Computed values

With PBEsol, we obtain for Sr2Ca4SnGeO2 (Cmmm) a mean bond length at the Ca site for 2-fold coordination of 2.389 Å.